{"compound": "Sc5GeTe4", "space_group": "I4/m, no. 87", "method": "PBEsol", "density of states within about 0.2 eV of the Fermi level [states/eV per atom]": 0.614}
{"compound": "BaCuSn3", "space_group": "I4mm", "method": "PBEsol", "formation energy [eV per atom]": -0.5}
{"compound": "ordered Hf0.75Zr0.25O2", "space_group": "I-42m, no. 121", "system": "biaxial ε_∥ = +1%, (001) plane", "method": "r²SCAN", "mean electron effective mass [electron masses]": 0.88}
{"compound": "AlCd2CuTe4", "space_group": "I-42m, no. 121", "method": "AM05", "mean electron effective mass [electron masses]": 0.09}
{"compound": "ordered GeTe0.5S1.5", "space_group": "C2, no. 5", "system": "ε_[010] = -1%, uniaxial", "method": "PBEsol", "volume [Å³ per atom]": 26}
{"compound": "InSbSTe2", "space_group": "Cm, no. 8", "method": "LAK", "density of states within about 0.2 eV of the Fermi level [states/eV per atom]": 0.416}
{"compound": "In3Cu4Sb", "space_group": "Cmmm, no. 65", "method": "PET-OMat-S (machine-learned potential)", "remark": "without LO-TO splitting", "highest zone-center phonon frequency [cm⁻¹]": 188}
{"compound": "V3CuO8", "space_group": "C2/m, no. 12", "system": "biaxial ε_∥ = +1%, (010) plane", "method": "SevenNet-l3i5 (machine-learned potential)", "energy relative to the unstrained cell [meV/atom]": 0.507, "mean in-plane stress, positive in tension [GPa]": 0.615}
{"compound": "Ti4W5", "space_group": "P-3m1", "system": "+2% biaxial strain in the (10-10) plane", "method": "r²SCAN", "theoretical band gap [eV]": 0.0}
{"compound": "NiAs-type magnesium monosulfide", "method": "RPA@r2SCAN", "energy relative to the zinc blende structure [meV/atom]": -13.78}
{"compound": "Cr8TaZr3", "space_group": "R3m, no. 160", "method": "SevenNet-0 (machine-learned potential)", "formation energy [eV per atom]": -0.1}
{"compound": "Ru3Fe", "space_group": "I4/mmm, no. 139", "method": "PBEsol", "volume [Å³ per atom]": 13}